First-principles data

Within rev-vdW-DF2, Fe(CO)5(s) (molecular crystal in the C2/c structure, primitive cell of 2 formula units) (remark: this method missed its lab check on differences between like compounds; probably too high, as the crystal has no thermal expansion or disorder) is found to have a molar sublimation entropy Δ_subS_m(298 K, 1 bar) of 178 J/(mol K).